Simulation summary

Task: estimate the r²SCAN ΔSCF on r²SCAN+rVV10 geometries result for a surface Mo atom (bonded to O, H and 10 Mo; 1.2 Å below the adsorbate-free surface's top heavy atom) beside the adsorbed product of the step MeOH → OMe* + H* (MeOH dissociates at a bond to H) on Mo(110), with half a layer of O in threefold hollows (2×1) (coverage 0.89 per nm²) (remark: the product may have lower forms).
Answer: Mo 3d5/2 core-level binding energy (CLBE, Fermi-level reference, aligned to one measured peak) 228.11 eV, Mo 3d5/2 core-level shift with respect to the substrate line 0.21 eV, initial-state contribution to the substrate-referenced molybdenum 3d5/2 binding-energy shift 0.31 eV and final-state contribution to the Mo 3d5/2 core-level shift relative to the substrate peak -0.10 eV